DFT results

## Ta4MoC5 (R-3m, No. 166)
WC results
remark: doubtful: it includes the strain energy of another functional's geometry
ΔE_f: -0.56 eV atom⁻¹